{"compound": "3R-Nb₂CS₂", "method": "PBEsol+DMFT", "maximum dynamically screened moment of a d shell in the paramagnetic state [μB]": 0.101, "maximum equal-time d-shell moment [μB]": 1.662, "mass enhancement m*/m": 1.045}
{"compound": "MnPtCu₂", "space_group": "P4/mmm", "system": "under 5 GPa pressure", "method": "PBEsol+DMFT", "maximum dynamically screened moment of a d shell in the paramagnetic state [μB]": 3.781, "maximum equal-time d-shell moment [μB]": 3.888}
{"compound": "TaRuCoGa", "space_group": "F4̄3m", "system": "(111) in-plane biaxial strain of +1%", "method": "PBEsol+DMFT", "maximum dynamically screened moment of a d shell in the paramagnetic state [μB]": 0.568, "maximum equal-time d-shell moment [μB]": 1.492, "mass enhancement m*/m": 1.758}
{"compound": "CuZnF₅", "space_group": "C2/m", "method": "PBEsol+DMFT", "maximum dynamically screened moment of a d shell in the paramagnetic state [μB]": 1.820, "maximum equal-time d-shell moment [μB]": 1.863}
{"compound": "VNi₃Se₄", "space_group": "Ima2", "method": "PBEsol+DMFT", "maximum dynamically screened moment of a d shell in the paramagnetic state [μB]": 0.768, "maximum equal-time d-shell moment [μB]": 2.016, "mass enhancement m*/m": 1.691}
{"compound": "orthorhombic CaVO₃", "system": "under 8 GPa pressure", "method": "PBEsol+DMFT", "maximum dynamically screened moment of a d shell in the paramagnetic state [μB]": 0.415, "maximum equal-time d-shell moment [μB]": 1.571, "mass enhancement m*/m": 1.667}
{"compound": "epsilon-cobalt", "space_group": "P4₁32", "system": "(110) in-plane biaxial strain of -4.5%", "method": "PBEsol+DMFT", "maximum dynamically screened moment of a d shell in the paramagnetic state [μB]": 0.779, "maximum equal-time d-shell moment [μB]": 1.613, "mass enhancement m*/m": 2.014}
{"compound": "TaMoCo₅Rh", "space_group": "P4/mmm", "method": "PBEsol+DMFT", "maximum dynamically screened moment of a d shell in the paramagnetic state [μB]": 0.297, "maximum equal-time d-shell moment [μB]": 1.760, "mass enhancement m*/m": 1.516}
{"compound": "Ni₆CuAu", "space_group": "P2/m", "method": "PBEsol+DMFT", "maximum dynamically screened moment of a d shell in the paramagnetic state [μB]": 0.388, "maximum equal-time d-shell moment [μB]": 1.031, "mass enhancement m*/m": 2.522}
{"compound": "Mg2MnAs2O8", "space_group": "P-1", "method": "PBEsol+DMFT", "maximum dynamically screened moment of a d shell in the paramagnetic state [μB]": 4.845, "maximum equal-time d-shell moment [μB]": 4.861}
{"compound": "Mn₃Pt₅", "space_group": "P2/m", "system": "+1% biaxial (001) strain at constant perpendicular cell length", "method": "PBEsol+DMFT", "maximum dynamically screened moment of a d shell in the paramagnetic state [μB]": 3.886, "maximum equal-time d-shell moment [μB]": 3.999}
{"compound": "CuSnZn₂O₄", "space_group": "Imm2", "system": "under 8 GPa pressure", "method": "PBEsol+DMFT", "remark": "doubtful: the run may have ended in a false, metastable or unconverged electronic or spin state", "maximum dynamically screened moment of a d shell in the paramagnetic state [μB]": 0.000, "maximum equal-time d-shell moment [μB]": 0.219, "mass enhancement m*/m": 1.000}
{"compound": "SrMn₂N₃", "space_group": "Cmcm", "system": "using the BaMn₂N₃ cell parameters", "method": "PBEsol+DMFT", "maximum dynamically screened moment of a d shell in the paramagnetic state [μB]": 0.530, "maximum equal-time d-shell moment [μB]": 2.009, "mass enhancement m*/m": 1.604}
{"compound": "Fe₃RhPt₂", "space_group": "P3m1", "method": "PBEsol+DMFT", "maximum dynamically screened moment of a d shell in the paramagnetic state [μB]": 2.443, "maximum equal-time d-shell moment [μB]": 2.745}
{"compound": "MgVH₆", "space_group": "R3̄m", "method": "PBEsol+DMFT", "maximum dynamically screened moment of a d shell in the paramagnetic state [μB]": 1.163, "maximum equal-time d-shell moment [μB]": 2.138, "mass enhancement m*/m": 2.470}
{"compound": "Ba₂PtNi₃", "space_group": "R3̄m", "system": "uniaxially strained by -2% along [0001]", "method": "PBEsol+DMFT", "maximum dynamically screened moment of a d shell in the paramagnetic state [μB]": 0.079, "maximum equal-time d-shell moment [μB]": 0.925, "mass enhancement m*/m": 1.387}
{"compound": "Nb6MnIn", "space_group": "Pm-3", "method": "PBEsol+DMFT", "maximum dynamically screened moment of a d shell in the paramagnetic state [μB]": 0.792, "maximum equal-time d-shell moment [μB]": 2.394, "mass enhancement m*/m": 1.281}
{"compound": "ordered Zr₁.₅Ti₀.₅CSn", "space_group": "P3m1", "system": "uniaxially strained by +1.2% along [112̄0]", "method": "PBEsol+DMFT", "maximum dynamically screened moment of a d shell in the paramagnetic state [μB]": 0.072, "maximum equal-time d-shell moment [μB]": 1.561, "mass enhancement m*/m": 1.038}
{"compound": "Ti2GaN", "space_group": "P63/mmc", "system": "+2.25% uniaxial strain along [0001], other dimensions held", "method": "PBEsol+DMFT", "maximum dynamically screened moment of a d shell in the paramagnetic state [μB]": 0.083, "maximum equal-time d-shell moment [μB]": 1.549, "mass enhancement m*/m": 1.173}
{"compound": "Ti3Pd2PtIn3", "space_group": "P-62m", "method": "PBEsol+DMFT", "maximum dynamically screened moment of a d shell in the paramagnetic state [μB]": 0.440, "maximum equal-time d-shell moment [μB]": 1.686, "mass enhancement m*/m": 1.489}
{"compound": "KNiO₆I", "space_group": "P312", "method": "PBEsol+DMFT", "maximum dynamically screened moment of a d shell in the paramagnetic state [μB]": 0.000, "maximum equal-time d-shell moment [μB]": 1.181}
{"compound": "HNiSe₂", "space_group": "Pmn2₁", "system": "using the HNiS₂ cell parameters", "method": "PBEsol+DMFT", "maximum dynamically screened moment of a d shell in the paramagnetic state [μB]": 0.066, "maximum equal-time d-shell moment [μB]": 0.997, "mass enhancement m*/m": 1.127}
{"compound": "Fe₇Pt₂Co₅", "space_group": "P4/mmm", "method": "PBEsol+DMFT", "maximum dynamically screened moment of a d shell in the paramagnetic state [μB]": 2.420, "maximum equal-time d-shell moment [μB]": 2.706}
{"compound": "Co₂GaGe", "space_group": "Fm3̄m", "method": "PBEsol+DMFT", "maximum dynamically screened moment of a d shell in the paramagnetic state [μB]": 0.343, "maximum equal-time d-shell moment [μB]": 1.371, "mass enhancement m*/m": 1.638}